Ca<sub>4</sub>Ag<sub>2</sub>BiSbS<sub>8</sub> in C2/m by HSE06 hybrid DFT => theoretical band gap 1.89 eV
Mg<sub>2</sub>PbS<sub>3</sub>, slab model of the (11-20) surface, about 8 Å thick (on the ordered crystal's own axes) by HSE03 => theoretical band gap 2.10 eV